Computed values

HSE06 gives the (110) surface plane of Co4 Sc5 Sn1 [P4/mmm, tetragonal] (6.5 Å film) (remark: doubtful) an E_vac − EF of 3.94 eV.

PBEsol predicts that the (110) surface of Mn2FeSn [F-43m] (4.2 Å film) has an E_vac − EF of 4.32 eV.

r²SCAN gives the (0001) surface plane of Ag3 Sn1 [P6_3/mmc, hexagonal] (9.5 Å film) (remark: doubtful) an E_vac − EF of 4.35 eV.

BLYP predicts that the (001) surface plane of ordered Sb2Se1.5Te1.5 [Immm, orthorhombic] (10.8 Å film) (remark: doubtful) has an E_vac − EF of 4.08 eV.

r²SCAN gives the (110) surface plane of In1 Ru1 Sc1 [I4mm, tetragonal] (4.7 Å film) an E_vac − EF of 4.11 eV.

r2SCAN+SOC predicts that the (101) surface of NbIr4Al5 [P4/mmm] (8.7 Å film) has an E_vac − EF of 4.24 eV.

r²SCAN gives the (110) surface plane of Al1 Mo1 Ru1 [I4mm, tetragonal] (6.2 Å film) an E_vac − EF of 4.50 eV.

r²SCAN gives the (001) surface plane of Au1 Sn1 [Pnma, orthorhombic] (8.3 Å film) an E_vac − EF of 4.50 eV.